Computed values

Formula, Symmetry, Method, Result
CsSi3O6(OH), P212121, r2SCAN meta-GGA, 5p-projected electron count per Cs site in the occupied bands 6.0; normalized first moment of the occupied Cs 5p projected density of states about the VBM -5.73 eV; 1s-projected electron count per H site in the occupied bands 0.4; normalized first moment of the occupied H 1s projected density of states about the VBM -6.01 eV; 3p-projected electron count per Si site in the occupied bands 0.9; normalized first moment of the occupied Si 3p projected density of states about the VBM -4.92 eV
CuIn2, Fddd, r2SCAN meta-GGA, EFG tensor eigenvalue Vzz for Cu 0.93 ×10²¹ V/m²; copper electric field gradient (EFG) asymmetry parameter 0.48; modulus of the copper nuclear quadrupole coupling e²Qq/h 4.97 MHz; highest NQR transition frequency for Cu 2.58 MHz